Within PET-MAD-S 1.6+D3(BJ) (machine-learned potential), ZnAl2GeN4 [Pm] is found to have a lowest optical phonon at the zone centre (negative if imaginary) of 148.3 cm⁻¹. Cd4Mg2TeSSe4 [C2/m] was studied in DFT-PBEsol, where its lowest optical phonon at the zone centre (negative if imaginary) equals -29.66 cm⁻¹. Within DFT-PBEsol, Ga2InNAs2 [Imm2] (shear strain of +3.38% between the [100] and [001] directions) is found to have a lowest optical phonon at the zone centre (negative if imaginary) of 54.57 cm⁻¹. Within DFT-PBEsol, Hf4GeC2P [P-6m2] is found to have a lowest optical phonon at the zone centre (negative if imaginary) of 72.47 cm⁻¹, a resistivity from phonons at 300 K (in the basal plane) of 20.29 μΩ cm, a resistivity from phonons at 300 K (along c) of 56.15 μΩ cm, an electron-phonon coupling constant λ of 0.299 and an electrons' mean free path at 300 K of 8.124 nm. C11b Cr2Al [I4/mmm] (-1% uniaxial strain along [100]) was studied in DFT-r2SCAN, where its lowest optical phonon at the zone centre (negative if imaginary) equals 235.9 cm⁻¹. Within rVV10, Sr2TeBr2 [R-3m] (uniaxially strained by +1.5% along [0001]) is found to have a lowest optical phonon at the zone centre (negative if imaginary) of 53.62 cm⁻¹. Within DFT-r2SCAN, Sn2Ga4TeS [I-4] is found to have a lowest optical phonon at the zone centre (negative if imaginary) of 55.75 cm⁻¹. Within rVV10, CS14 [R-3m] (4.5 GPa) is found to have a lowest optical phonon at the zone centre (negative if imaginary) of 38.42 cm⁻¹. Within r²SCAN+D3(BJ), BSH [P21/m] is found to have a lowest optical phonon at the zone centre (negative if imaginary) of 67.66 cm⁻¹. Within CAM-B3LYP+SOC, Sc2BiLaO6 [R3] is found to have a lowest optical phonon at the zone centre (negative if imaginary) of 70.99 cm⁻¹. Within r²SCAN+rVV10, MoNbSe3Te [P3m1] is found to have a lowest optical phonon at the zone centre (negative if imaginary) of 22.43 cm⁻¹. Ag2CO3 [P21/m] (at 10 GPa) was studied in MACE-MPA-0 (machine-learned potential), where its lowest optical phonon at the zone centre (negative if imaginary) equals 21.83 cm⁻¹. cubic perovskite yttrium orthoaluminate [Pm-3m] was studied in DFT (LDA), where its lowest optical phonon at the zone centre (negative if imaginary) equals -55.99 cm⁻¹. AlIn2P2As [I-4m2] ((001) in-plane biaxial strain of -1.6%) was studied in PET-OMAD-S+D3(BJ) (machine-learned potential), where its lowest optical phonon at the zone centre (negative if imaginary) equals 48.16 cm⁻¹, its mean lattice thermal conductivity at 300 K equals 15.15 W/(m K), its lattice thermal conductivity across the c axis at 300 K equals 17.34 W/(m K) and its mean lattice thermal conductivity at 300 K with a single isotope of each element equals 15.18 W/(m K). Within DFT-r2SCAN, Ti4Pd [I4/mmm] is found to have a lowest optical phonon at the zone centre (negative if imaginary) of 125.7 cm⁻¹. Within MACE-MPA-0 (machine-learned potential), Pt3Re [I4/mmm] is found to have a lowest optical phonon at the zone centre (negative if imaginary) of 96.33 cm⁻¹.